CrIn4Br7 (space group C2/m) by r2SCAN+U+rVV10 -> DOS at EF 0.26 per eV per atom
CaSb (space group P-62m) by r2SCAN+rVV10 -> DOS at EF 0.19 per eV per atom